a free-standing (110) film of 3 cation layers cut from cubic (Fm-3m) ZrO2, bare, held to its symmetry by one-shot HSE06 on r2SCAN+rVV10 orbitals and geometries (remark: not checked against measurements; keeps its phase only while its symmetry is held; the k-mesh can miss a band edge) -> energy from the valence band maximum to the vacuum level (average of both surfaces) 5.19 eV, mean electron affinity of the two faces 1.44 eV, calculated band gap (counting any surface states) 3.8 eV
a free-standing (001) film of 12 cation layers cut from polar orthorhombic (Pca21) Hf0.5Zr0.5O2, polar axis c, Hf and Zr in alternate planes, with 1 × (OH⁻ added on the positive face and H⁺ added on the negative face) per 26 Å² cell by one-shot HSE06 on r2SCAN+rVV10 orbitals and geometries (remark: not checked against measurements; sensitive to the arrangement of H; the k-mesh can miss a band edge) -> ionization potential of the positively poled surface 7.70 eV, VBM depth below the vacuum level of the negative polar face 7.08 eV, E_ea (positively polarised face) 2.54 eV, electron affinity E_vac − E_C on the side with negative bound polarization charge 1.92 eV, calculated band gap (counting any surface states) 5.2 eV
a free-standing (110) film of 10 cation layers cut from zinc blende (F-43m) AlN, indexed on a 4.4 × 4.4 × 4.4 Å cell, 2×2 cell, with 3 H2O taken up on each face per 54 Å² cell by one-shot HSE06 on r2SCAN+rVV10 orbitals and geometries (remark: this method missed its lab check; sensitive to the arrangement of H; the k-mesh can miss a band edge) -> bulk-referenced ionization potential (average of the two surfaces) 7.07 eV
a free-standing (001) film of 6 cation layers cut from antipolar orthorhombic (Pbca) HfO2, indexed on a 10.0 × 5.2 × 5.0 Å cell, at -3% biaxial strain, bare by r2SCAN+rVV10 (remark: not checked against measurements; the k-mesh can miss a band edge) -> energy from the valence band maximum to the vacuum level (average of both surfaces) 6.98 eV, mean electron affinity of the two faces 3.17 eV, calculated band gap (counting any surface states) 3.8 eV
freestanding Al2O3 thin film with (010) surfaces and 7 cation layers derived from the bulk θ structure (C2/m), clean slab, indexed to a 11.8 × 2.9 × 5.6 Å bulk cell by one-shot HSE06 on r2SCAN+rVV10 orbitals and geometries (remark: this method missed its lab check; it may have no barrier to the lower form; only metastable; the k-mesh can miss a band edge) -> bulk-referenced ionization potential (average of the two surfaces) 9.06 eV
substrate-free HfO2 film with a thickness of 6 cation layers, cut parallel to the (001) plane of the polar Pca21 crystal, c as the polar axis, 1×2 supercell of area 52 Å², positive and negative faces capped with 2 OH⁻ and 2 H⁺ respectively, 1 Hf replaced by Ce in the cation layer nearest the negative face by r2SCAN+rVV10 (remark: not checked against measurements; sensitive to the arrangement of H; the k-mesh can miss a band edge) -> ionization potential of the positively poled surface 6.85 eV, VBM depth below the vacuum level of the negative polar face 6.32 eV, E_ea (positively polarised face) 4.83 eV, electron affinity E_vac − E_C on the side with negative bound polarization charge 4.29 eV, calculated band gap (counting any surface states) 2.0 eV
unsupported orthorhombic TiO2(001) film (α-PbO2 type, Pbcn, 2 cation layers), clean slab, indexed to a 4.5 × 5.5 × 4.9 Å bulk cell by r2SCAN+rVV10 (remark: not checked against measurements; the film left that phase as it relaxed, and what it became depends on the search; the k-mesh can miss a band edge) -> energy from the valence band maximum to the vacuum level (average of both surfaces) 7.27 eV, mean electron affinity of the two faces 4.41 eV, calculated band gap (counting any surface states) 2.9 eV
a free-standing (100) film of 8 cation layers cut from rock salt (Fm-3m) MgO, 2×2 cell, with 2 HCl taken up on each face per 35 Å² cell by r2SCAN+rVV10 (remark: not checked against measurements; sensitive to the arrangement of H; the k-mesh can miss a band edge) -> ionisation energy on the higher-vacuum-level side 8.71 eV, ionization energy of the surface with the lower vacuum level 7.07 eV, EA (higher-vacuum-level surface) 4.41 eV, lower-vacuum-level-side electron affinity 2.77 eV, calculated band gap (counting any surface states) 4.3 eV
(10-10) slab in vacuum with 6 cation layers cleaved from bulk wurtzite ZnO (space group P6_3mc), cell: 2×1, cell area: 34 Å², HF uptake: 2 per face per cell by one-shot HSE06 on r2SCAN+rVV10 orbitals and geometries (remark: this method missed its lab check; sensitive to the arrangement of H; the k-mesh can miss a band edge) -> bulk-referenced ionization potential (average of the two surfaces) 9.14 eV
substrate-free ZrO2 film with a thickness of 6 cation layers, cut parallel to the (100) plane of the polar Pca21 crystal, polarization axis c, 1×2 in-plane supercell, no surface passivation, 1 Zr replaced by Sr plus 1 O vacancy per 51 Å², substitution one cation layer below the outermost by r2SCAN+rVV10 (remark: not checked against measurements; includes a move of the O vacancy to the surface; the k-mesh can miss a band edge) -> ionization potential (IP) at the face nearest the dopants 7.38 eV, VBM depth below the far-side vacuum level 7.58 eV, electron affinity (EA) at the face closest to the dopants 3.36 eV, surface electron affinity on the side of the slab furthest from the dopant atoms 3.56 eV, calculated band gap (counting any surface states) 4.0 eV
unsupported orthorhombic GeO2(001) film (α-PbO2 type, Pbcn, 8 cation layers), clean slab, indexed to a 4.3 × 5.3 × 4.8 Å bulk cell by r2SCAN+rVV10 (remark: not checked against measurements; the k-mesh can miss a band edge) -> energy from the valence band maximum to the vacuum level (average of both surfaces) 7.92 eV, mean electron affinity of the two faces 5.17 eV, calculated band gap (counting any surface states) 2.8 eV